First-principles data

- BaSr<sub>2</sub>MgTe<sub>4</sub> in P2/m, No. 10: DFT (PBEsol) m<sub>e</sub>* 0.17 m_e
- C<sub>4</sub>H<sub>7</sub>BrINTe<sub>2</sub> in Cc, No. 9: r2SCAN meta-GGA (remark: doubtful) m<sub>e</sub>* 2.61 m_e
- BTe in Fmm2: mTASK (remark: doubtful) m<sub>e</sub>* 0.37 m_e
- C7H10O5 in P1: DFT-LDA (remark: doubtful) m<sub>e</sub>* 5.20 m_e
- TaCl<sub>3</sub>Br in C2/m, No. 12: HSE06+D3(BJ) m<sub>e</sub>* 1.91 m_e
- C<sub>2</sub>H<sub>9</sub>N<sub>4</sub>S<sub>4</sub>P in Cc, No. 9: HISS m<sub>e</sub>* 2.51 m_e
- C<sub>6</sub>H<sub>6</sub>TlIO<sub>2</sub> in P-1, No. 2, on the lattice of C6H6AlIO2: rVV10 m<sub>e</sub>* 0.91 m_e
- SrPbSn<sub>2</sub>O<sub>6</sub> in P4/nbm, No. 125: DFT (PBEsol) m<sub>e</sub>* 0.51 m_e
- Na<sub>2</sub>Ge<sub>4</sub>O<sub>9</sub> in Pca2<sub>1</sub>, No. 29: r2SCAN meta-GGA m<sub>e</sub>* 0.38 m_e
- CH<sub>2</sub>ClI in Pna2<sub>1</sub>, No. 33, +0.5% biaxial strain in the (001) plane: HSE06+D3(BJ) m<sub>e</sub>* 1.31 m_e
- C<sub>34</sub>H<sub>20</sub>F<sub>4</sub>O<sub>2</sub> in P-1, No. 2, at 4.5 GPa: mBEEF (remark: doubtful) m<sub>e</sub>* 2.03 m_e
- AsOF in Cc, No. 9, at 8 GPa: rVV10 m<sub>e</sub>* 0.74 m_e
- CaCd<sub>2</sub>S<sub>3</sub> in C2/m, No. 12, on the lattice of CaMg2S3: DFT (PBEsol) m<sub>e</sub>* 0.42 m_e
- CN in Pnnm, No. 58, at 16 GPa: TASK (remark: doubtful: the k-points may have missed a band edge, or a crossing of bands) m<sub>e</sub>* 0.86 m_e
- Cu2CdSiSe4 in Pmn21: vdW-DF m<sub>e</sub>* 0.10 m_e
- Sr<sub>2</sub>ZrTiO<sub>6</sub> in P2<sub>1</sub>/c, No. 14: DFT (PBEsol) m<sub>e</sub>* 0.71 m_e